{"compound": "CrSO6", "space_group": "P4mm, tetragonal", "method": "r2SCAN+rVV10", "density of states within about 0.2 eV of the Fermi energy [states/eV per atom]": 0.147}
{"compound": "AuBiAsBr", "space_group": "R3m, rhombohedral", "system": "under uniaxial strain of -1.6% in the [1-100] direction", "method": "DFT (LDA)", "density of states within about 0.2 eV of the Fermi energy [states/eV per atom]": 0.128}
{"compound": "HfTa2Nb2N5", "space_group": "I4mm, tetragonal", "system": "under biaxial strain of +1.6% in the (001) plane", "method": "DFT-PBEsol", "remark": "doubtful", "density of states within about 0.2 eV of the Fermi energy [states/eV per atom]": 0.392, "strain energy per atom [meV/atom]": 13.08}
{"compound": "WC", "space_group": "P63mc", "system": "+2% biaxial strain in the (0001) plane", "method": "DFT-PBE", "density of states within about 0.2 eV of the Fermi energy [states/eV per atom]": 0.442, "strain energy per atom [meV/atom]": 4.786, "mean in-plane normal stress in the tension-positive convention [GPa]": 2.831}
{"compound": "Ag2PbPAs", "space_group": "P4mm", "method": "r2SCAN+D3(BJ)", "remark": "doubtful", "density of states within about 0.2 eV of the Fermi energy [states/eV per atom]": 0.397}
{"compound": "Ta2WMo2", "space_group": "C2/m, monoclinic", "method": "DFT (LDA)", "density of states within about 0.2 eV of the Fermi energy [states/eV per atom]": 0.493}
{"compound": "IrAl3", "space_group": "P63/mmc", "method": "DFT-PBE", "density of states within about 0.2 eV of the Fermi energy [states/eV per atom]": 0.240}
{"compound": "CoSi", "space_group": "Pnma", "method": "DFT (LDA)", "density of states within about 0.2 eV of the Fermi energy [states/eV per atom]": 0.582}
{"compound": "Bi2TiAlO6", "space_group": "I4/m, tetragonal", "method": "DFT-PBE", "remark": "doubtful", "density of states within about 0.2 eV of the Fermi energy [states/eV per atom]": 0.327}
{"compound": "VMoC", "space_group": "P3m1, trigonal", "system": "under biaxial strain of -0.5% in the (11-20) plane", "method": "DFT-PBE", "density of states within about 0.2 eV of the Fermi energy [states/eV per atom]": 0.486, "average Fermi velocity [10⁵ m/s]": 4.593, "strain energy per atom [meV/atom]": 1.054, "mean in-plane normal stress in the tension-positive convention [GPa]": -2.776}
{"compound": "TiPtTe4", "space_group": "P2/m", "system": "at 4 GPa", "method": "r2SCAN+D3(BJ)", "density of states within about 0.2 eV of the Fermi energy [states/eV per atom]": 0.484}
{"compound": "Li2F", "space_group": "P-3m1, trigonal", "system": "uniaxial [11-20] strain of +1.6%, laterally clamped", "method": "SCAN", "remark": "doubtful", "density of states within about 0.2 eV of the Fermi energy [states/eV per atom]": 0.124}